1. α-Al2O3, As(O) defect, net spin 0 μB at charge +3 and 1 μB at charge +2, in a metastable form at charge +2: HISS + one-dimensional multiphonon theory with HSE06 coupling (remark: it has rearranged away from the named sites; one charge is never the lowest (negative U); from an extrapolated curve; other routes probably dominate; depends on where the coupling is taken; such values missed their lab check badly, and real capture can be far faster) electron trapping cross-section at 300 K, direct multiphonon mechanism, trap charge +3 before capture 2.9e-21 cm²
2. 3C-SiC, N(i) defect, net spin 1 μB at charge +2 and 0 μB at charge +1: DD-r2SCAN + one-dimensional multiphonon theory with HSE06 coupling (remark: the spin is unsure; a lower electronic state was found; other routes probably dominate; such values missed their lab check badly, and real capture can be far faster) σp (direct multiphonon, 300 K, q = +1) 2.5e-19 cm²
3. InGaZnO4 [P2/m], Zn on Ga's site next to a vacancy of Ga, with its cations ordered, net spin 4 μB at charge +2 and 3 μB at charge +1: HSE06 + one-dimensional multiphonon theory (remark: the same atoms are lower as another defect; such values missed their lab check badly, and real capture can be far faster) σp (direct multiphonon, 300 K, q = +1) 8.1e-20 cm², σp (direct multiphonon, 150 K, q = +1) 1.1e-21 cm², σp (direct multiphonon, 450 K, q = +1) 6e-19 cm², direct multiphonon hole capture coefficient at 300 K for the defect in charge state +1 6.6e-13 cm³/s, local Arrhenius activation energy of the cross-section for capturing a hole at charge +1, near 300 K 0.14 eV
4. GaN, H(i)–S(N) complex, net spin 1 μB at charge +1 and 0 μB at charge 0, in a metastable form at charge +1: HISS + one-dimensional multiphonon theory with HSE06 coupling (remark: one charge is never the lowest (negative U); the pair isn't bound at some charges; such values missed their lab check badly, and real capture can be far faster) σp (direct multiphonon, 300 K, q = 0) 1.8e-17 cm²
5. GaAs, Va(As)–Zn(Ga) complex, net spin 0 μB at charge 0 and 1 μB at charge -1, in a metastable form at charge 0: r2SCAN + one-dimensional multiphonon theory with HSE06 coupling (remark: one charge is never the lowest (negative U); such values missed their lab check badly, and real capture can be far faster) electron trapping cross-section at 300 K, direct multiphonon mechanism, trap charge 0 before capture 2.4e-16 cm²
6. Si, F(i)–As(Si) complex, net spin 0 μB at charge +2 and 1 μB at charge +1: HISS + one-dimensional multiphonon theory with HSE06 coupling (remark: one charge is never the lowest (negative U); the pair isn't bound at some charges; such values missed their lab check badly, and real capture can be far faster) σp (direct multiphonon, 300 K, q = +1) 1.7e-20 cm²
7. monoclinic HfO2 [P2_1/c, #14], Va(O)–Va(Hf) complex, on the O site with 3 Hf neighbours at a mean 2.08 Å, net spin 0 μB at charge -2 and 1 μB at charge -3, in a metastable form at charge -3: HSE06 + one-dimensional multiphonon theory (remark: such values missed their lab check badly, and real capture can be far faster) electron trapping cross-section at 300 K, direct multiphonon mechanism, trap charge -2 before capture 1.2e-21 cm², electron trapping cross-section at 150 K, direct multiphonon mechanism, trap charge -2 before capture 3.2e-24 cm², electron trapping cross-section at 450 K, direct multiphonon mechanism, trap charge -2 before capture 1.7e-20 cm², electron capture coefficient Cn at 300 K by direct multiphonon capture, initial charge state -2 1.1e-14 cm³/s, Eσ for electron capture near 300 K, initial charge state q = -2 0.19 eV
8. monoclinic ZrO2, Sr(Zr) defect, net spin 1 μB at charge +1 and 0 μB at charge 0: DD-r2SCAN + one-dimensional multiphonon theory with HSE06 coupling (remark: the same atoms are lower as another defect; the host also self-traps holes; from an extrapolated curve; near or past the s-wave limit, so it only shows fast capture; such values missed their lab check badly, and real capture can be far faster) σp (direct multiphonon, 300 K, q = 0) 2.1e-14 cm²
9. β-Si3N4, C(Si)–C(Si) complex, net spin 0 μB at charge 0 and 1 μB at charge -1, in a metastable form at charge -1: r2SCAN + one-dimensional multiphonon theory with HSE06 coupling (remark: one charge is never the lowest (negative U); the pair isn't bound at some charges; other routes probably dominate; such values missed their lab check badly, and real capture can be far faster) σp (direct multiphonon, 300 K, q = -1) 2.5e-20 cm²